At the r²SCAN level, a Zn atom (bonded to 4 O; 3.75 Å from the defect) at an O vacancy holding two H (charge +2; as one H on metal and a hydroxyl; the missing O was bonded to 2 Ga and 1 Zn; nearest metals Ga at 1.7 Å, Zn at 2.0 Å, Ga at 2.9 Å, Zn at 3.0 Å and Ga at 3.3 Å) in amorphous oxide of Ga and Zn in the atomic ratio 1:5 (remark: such values missed their lab check; a learned potential made the glass) shows an electric quadrupole interaction constant C_Q(⁶⁷Zn) of 28.6 MHz and a quadrupole asymmetry parameter η of 0.37.
According to HSE06 on r2SCAN geometries, a Zn atom (bonded to 4 O; 3.82 Å from the defect) at an O vacancy with one H 2.5 Å away (charge -1; as H on metal; the missing O was bonded to 1 In and 3 Zn; the metals nearest to the vacant site are In at 1.6 Å, Zn at 1.8 Å, Zn at 1.8 Å, Zn at 2.1 Å and In at 3.4 Å) in amorphous oxide of In and Zn in the atomic ratio 1:2 (remark: such values missed their lab check; a learned potential made the glass; it may ionize in a larger cell; metals trap two of the electrons, and in HSE06 such forms are almost never as stable as charge +1) has an electric quadrupole interaction constant C_Q(⁶⁷Zn) of -21.4 MHz.
At the LAK on r2SCAN geometries level, a Zn atom (bonded to 4 O; 2.37 Å from the defect) at an O vacancy holding two H (charge +2; as one H on metal and a hydroxyl; the missing O was bonded to 2 Ga and 1 Zn; nearest metals Ga at 1.9 Å, Ga at 1.9 Å, Ga at 2.9 Å, Zn at 3.0 Å and Zn at 3.3 Å) in amorphous oxide of Ga and Zn in the atomic ratio 1:2 (remark: such values missed their lab check; a learned potential made the glass) shows an electric quadrupole interaction constant C_Q(⁶⁷Zn) of -16.1 MHz.
According to r²SCAN, a Zn atom (with a share of the trapped electrons; neighbours O at 1.91, 2.01 and 2.07 Å; nearest metal In at 2.54 Å; 3.07 Å from the defect) at interstitial H (charge -1; as a hydroxyl; nearest metals Zn at 2.3 Å, Zn at 2.4 Å, Zn at 2.5 Å, Zn at 2.6 Å and In at 2.8 Å) in amorphous In-Ga-Zn oxide (In:Ga:Zn = 2:1:3) (remark: such values missed their lab check; a learned potential made the glass; metals trap two of the electrons, and in HSE06 such forms are almost never as stable as charge +1; includes a lasting rearrangement of the glass) has an electric quadrupole interaction constant C_Q(⁶⁷Zn) of -21.4 MHz and a quadrupole asymmetry parameter η of 0.18.
According to LAK on r2SCAN geometries, a Zn atom (bonded to 3 O and 1 H; to 4 O without the defect; 1.69 Å from the defect) at an O vacancy holding two H (charge 0; as two H on metals; the missing O was bonded to 4 Zn; nearest metals Zn at 1.7 Å, Zn at 2.0 Å, Zn at 2.1 Å, Zn at 2.6 Å and In at 3.1 Å) in amorphous In-Zn oxide (In:Zn = 1:5) (remark: such values missed their lab check; a learned potential made the glass; the sign means little, as η is near 1) has an electric quadrupole interaction constant C_Q(⁶⁷Zn) of 28.9 MHz.
According to r²SCAN, a Zn atom (bonded to 4 O; 3.74 Å from the defect) at an O vacancy holding one H (charge +1; as H on metal; the missing O was bonded to 2 Ga and 1 Zn; nearest metals Ga at 1.8 Å, Ga at 2.7 Å, Zn at 3.0 Å, Zn at 3.5 Å and Ga at 3.6 Å) in amorphous Ga-Zn oxide (Ga:Zn = 1:1) (remark: such values missed their lab check; a learned potential made the glass; the sign means little, as η is near 1) has an electric quadrupole interaction constant C_Q(⁶⁷Zn) of -18.7 MHz and a quadrupole asymmetry parameter η of 0.94.